First-principles data

[DFT-PBEsol] rhombohedral Cd2PCl (R3m), S replacing Cl, (0001) biaxial strain ε∥ = +2.4% (ordered-cell indexing), 1 of 7 sublattice sites (remark: doubtful): lattice constant c = 20.13 Å, change in volume per atom = 0.173 %
[DFT (r2SCAN)] tetragonal B2PN (P-4m2), Si replacing B, 25% Si doping: lattice constant c = 4.114 Å, mean distance from the doped site to its 4 nearest neighbours = 2.041 Å, change in volume per atom = 12.24 %
[DFT-PBE] tetragonal Fe2MnO4 (I41/amd), Sn replacing Fe, substitution level 1/8 (remark: doubtful): lattice constant c = 8.493 Å, mean distance from the doped site to its 6 nearest neighbours = 2.096 Å, change in volume per atom = 2.864 %
[DFT-PBEsol] stishovite (SiO2) (P42/mnm), N substituting for O, under +1% of biaxial strain in the (001) plane, 12.5% N (remark: doubtful): lattice constant c = 2.693 Å
[DFT-PBE] tetragonal InBP2 (P-4m2), Zn replacing In, substitution level 1/8 (remark: doubtful): lattice constant c = 5.600 Å
[DFT-PBE] trigonal S (P3221), Sb on a lattice site, substitution level 1/27: lattice constant c = 4.432 Å, mean distance from the doped site to its 2 nearest neighbours = 2.461 Å
[DFT-PBEsol] tetragonal NiCo4Fe5 (P4/mmm), Cu replacing Fe (next to 8 Co), 20% Cu doping (remark: doubtful): lattice constant c = 13.65 Å
[DFT-PBEsol] Ruddlesden–Popper Ti2Sr3O7 (I4/mmm), Ta replacing Ti, substitution level 1/4 (remark: doubtful): lattice constant c = 20.32 Å